First-principles data

- HfZrN2 in P-6m2, Mo substituting for Zr, 1 in 9: r2SCAN ΔE_sub 3.15 eV
- L12-ordered CoPt3, cobalt-site nickel, 1 in 8: HSE06 (remark: doubtful: it includes the strain energy of another functional's geometry) ΔE_sub 0.99 eV
- elemental ruthenium (Ru), magnesium at a substitutional site, 1 in 36: PBEsol ΔE_sub 0.94 eV
- Sr2PtNSb in P4/mmm, No. 123, antimony-site lead, 1 in 6: PBEsol ΔE_sub 0.98 eV
- Mg3AuN in Pm-3m, No. 221, nitrogen-site oxygen, 1 in 8: r2SCAN (remark: doubtful) ΔE_sub -3.24 eV
- stannic sulfide (SnS2) in Fd-3m, No. 227, sulfur-site tellurium, 1 in 32: r2SCAN ΔE_sub 0.86 eV
- In2B5N7 in Cm, No. 8, boron-site gallium (site 4 of 5), 1 in 15: PBEsol ΔE_sub 1.43 eV
- palmierite-type strontium orthovanadate, vanadium-site hafnium, 1 in 4: r2SCAN (remark: doubtful) ΔE_sub 2.28 eV
- InAl2P2Sb in Cm, Se substituting for P (next to 3 Al and 1 In), 1 in 12: LDA (remark: doubtful: it includes the strain energy of another functional's geometry) ΔE_sub 0.39 eV
- Sc2ZnO4 in R3m, F substituting for O (site 2 of 4), 1 in 16: SevenNet-l3i5 (machine-learned potential) ΔE_sub 0.79 eV
- CdAl2S3Se in P1, Br substituting for Se, 1 in 5: r2SCAN ΔE_sub 1.79 eV
- TlPO4 in Cmcm, In substituting for Tl, 1 in 6: r²SCAN+D3(BJ)-ATM+SOC (remark: doubtful: it includes the strain energy of another functional's geometry) ΔE_sub -3.06 eV
- YCrO4F in C2/m, No. 12, oxygen-site nitrogen (site 1 of 3), 1 in 16: r²SCAN+rVV10 ΔE_sub 4.62 eV
- Ba2SnBiO6 in Fm-3m, No. 225, tin-site zirconium, 1 in 4: PBEsol ΔE_sub -4.87 eV
- La4Ge2As in I-42d, Bi substituting for As, 1 in 4: mBEEF (remark: doubtful: it includes the strain energy of another functional's geometry) ΔE_sub 1.06 eV
- BaH5O3Br in P4/nmm, Cl substituting for O (1-fold site), 1 in 12: PBEsol+D3 (remark: doubtful: it includes the strain energy of another functional's geometry) ΔE_sub 4.11 eV
- orthorhombic SrCuO2, oxygen-site fluorine (3-fold site), 1 in 16: PBEsol ΔE_sub -0.56 eV
- TiMoCoAl in F-43m, No. 216, molybdenum-site iron, 1 in 8: PET-OMat-S (machine-learned potential) ΔE_sub -0.84 eV
- MgBi4O8 in P1, No. 1, bismuth-site selenium (site 3 of 4), 1 in 8: HSE06 (remark: doubtful: it includes the strain energy of another functional's geometry) ΔE_sub 0.53 eV
- In4N2PAs in P-42m, No. 111, phosphorus-site silicon, 1 in 4: SevenNet-0 (machine-learned potential) ΔE_sub 1.00 eV
- HfSe3 in P21/m, Au substituting for Se (site 1 of 3), 1 in 24: HSE06+D3(BJ) ΔE_sub 1.22 eV
- YPdZn in P31m, Ga substituting for Zn, 1 in 9: PET-OMat-S (machine-learned potential) ΔE_sub -0.39 eV
- CuAl2-type AgIn2, indium-site titanium, 1 in 16: MACE-MPA-0 (machine-learned potential) ΔE_sub 0.66 eV
- Mg3HfTi2N6 in C2/m, No. 12, nitrogen-site silicon (site 2 of 2), 1 in 18: PBEsol (remark: doubtful) ΔE_sub 6.96 eV
- pyrochlore iridate Y2Ir2O7, oxygen-site sulfur (next to 2 Ir), 1 in 28: HSE06 (remark: doubtful: it includes the strain energy of another functional's geometry) ΔE_sub 2.92 eV
- MgHfIr2 in P4/mmm, No. 123, magnesium-site zinc, 1 in 8: r²SCAN+rVV10 ΔE_sub 0.37 eV
- Cd3Tl2Sb3 in P-1, No. 2, antimony-site phosphorus (next to 3 Cd and 1 Sb), 1 in 12: r2SCAN (remark: doubtful: it includes the strain energy of another functional's geometry) ΔE_sub 0.21 eV
- SrTaIr2Al in I-4m2, No. 119, aluminum-site zinc, 1 in 5: r2SCAN ΔE_sub 1.01 eV
- FeGaGe in Fddd, Sn substituting for Ge, 1 in 12: r2SCAN (remark: doubtful) ΔE_sub 0.27 eV
- InSbSnS in R3m, No. 160, indium-site magnesium, 1 in 8: PET-OMAD-S (machine-learned potential) ΔE_sub -0.66 eV
- ScInSe2 in R3m, No. 160, selenium-site phosphorus (site 2 of 2), 1 in 14: N12 ΔE_sub 1.36 eV
- PtPd5 in P-6m2, Ag substituting for Pd (site 2 of 3), 1 in 45: r2SCAN ΔE_sub -0.10 eV